First-principles data

Sr2Pt4NiGa3 (space group #115), neutral missing Ga atom (v(Ga)) (5-fold site), calculated in a cell of 30 atoms
functional: N12
electronic density of states near the Fermi level (within about 0.4 eV): 0.510 states/eV per atom

U2Ni2In (space group #127)
functional: HSE06
theoretical band gap: 0.00 eV

calcium titanate-type MgAl2O4, Mg-site Ni (Ni(Mg)), substituted fraction x = 1/6
functional: PBEsol
substitution energy E_sub: 4.87 eV

cubic Ca2Sn (space group #225), (111) surface plane, t_film = 8.6 Å
functional: PBEsol+D3(BJ)
theoretical minimum direct energy gap: 1.401 eV
measured: bulk Ca2Sn (PbCl2 type, Pnma): band gap = 0.9 eV

Ca3Ag4Al7 (space group #2), neutral missing Al atom (v(Al)) (10-fold site), calculated in a cell of 28 atoms
functional: HSE06
electronic density of states near the Fermi level (within about 0.4 eV): 0.337 states/eV per atom

CaY2ZrAs4 (space group P2/m), Se substituting for As (next to 1 Ca, 3 Y and 2 Zr), 1 in 16
functional: HSE06
electronic density of states near the Fermi level (within about 0.4 eV): 0.117 states/eV per atom

CsNaMgO2 (space group #15)
functional: r2SCAN
theoretical band gap: 3.91 eV

Hf2Ta2NbC5 (space group #139), (001) surface plane, t_film = 11.2 Å
functional: HSE06
electronic density of states near the Fermi level (within about 0.2 eV): 0.236 states/eV per atom

BaCaZn2Ge2 (space group P-3m1)
functional: r2SCAN
length of lattice vector a: 4.347 Å
length of lattice vector c: 8.955 Å

Y2IrPd3Ga4 (space group P-4m2), neutral Pd vacancy (4-fold site), 30-atom cell, from the pure elements
functional: r2SCAN
formation energy: 1.52 eV

MgCd3Sn2O8 (space group #6)
functional: r2SCAN
remark: doubtful
hole conductivity effective mass (directional harmonic mean): 2.641 m_e

Pt5Al (space group #12), (100) surface plane, t_film = 22.9 Å
functional: r2SCAN
surface energy: 1.71 J m-2

MgMnF4 (space group #15), (001) surface plane, t_film = 7.3 Å
functional: PBEsol
theoretical band gap: 2.41 eV

Ba2CuTeO6 (space group #139), neutral H interstitial defect (H(i)), calculated in a cell of 30 atoms
functional: HSE06
electronic density of states near the Fermi level (within about 0.4 eV): 0.070 states/eV per atom
spin polarization around the Fermi energy: -97.78 %
total spin moment per cell: 2 Bohr magnetons
maximum spin magnetic moment on a single atom: 0.632 Bohr magnetons

FeNb2O6 (space group C2/m)
functional: HSEsol
magnetic moment per atom: 0.44 μB/atom

Cu2HgBr3I (space group #8), neutral missing Br atom (v(Br)) (site 2 of 2), calculated in a cell of 35 atoms
functional: r2SCAN+D4
total spin moment per cell: 1 Bohr magnetons
maximum spin magnetic moment on a single atom: 0.122 Bohr magnetons